When OS2Sr (No. 41) is calculated with HSE, the mean electron effective mass is 0.92 m_e. We ran PBEsol+DMFT on Sb substituting for V in MoVTe4 (P-3m1) (1 in 6) and found that its largest lasting moment of a d shell in the paramagnet is 1.113 μB and its largest instantaneous moment of a d shell is 2.221 μB. When Cr6CoRu (Pm-3) is calculated with r²SCAN-L (remark: doubtful: it includes the strain energy of another functional's geometry), the energy of mixing from Cr3Ru and Cr3Co in the Pm-3n structure is 19.22 meV/atom. We ran HSE on the Mg2PdY (001) surface (No. 63) (4.1 Å thick layer) and found that its density of states within about 0.2 eV of the Fermi level is 0.787 states/eV per atom. When BaSe3W3 (No. 176) is calculated with GGA-PBEsol, the formation energy is -0.63 eV/atom. We ran HSE on Pb_Te (q = 0) (site 3 of 4) in Pb5S2SnTe4 (No. 6) (supercell of 24 atoms) (remark: doubtful: the moment doesn't fit the electron count, so bands are partly filled on this k-mesh) and found that its calculated widest gap near the Fermi level is 0.224 eV, its calculated gap between filled and empty levels is 0.000 eV, its net spin moment of the cell is 1.264 μB and its largest spin moment on one atom is 0.376 μB. We ran optB88-vdW on the AlLa3Zn2 (110) surface (No. 123) (7.8 Å thick layer) (remark: doubtful) and found that its density of states within about 0.2 eV of the Fermi level is 0.899 states/eV per atom. We ran AM05 on the CoMnRhTi (110) surface (No. 216) (8.4 Å thick layer) (remark: doubtful) and found that its work function is 4.21 eV.